formula  symmetry  case  method  remark  result
YScSi2O7  C2  +1.6% biaxial strain in the (100) plane  HSEsol  -  calculated Eg^dir 6.677 eV
Co2NiSi6  #139  -2% uniaxial deformation along [110]  AM05  -  calculated bandgap 0.0 eV
NbMoSe3S  #156  under biaxial strain of +1.5% in the (0001) plane  PBEsol  doubtful: it includes the strain energy of another functional's geometry  energy difference ΔE with respect to the unstrained lattice 7.565 meV/atom
GeSi2O6  #5  under biaxial strain of -1.5% in the (001) plane  PBE+D3  -  calculated bandgap 4.8 eV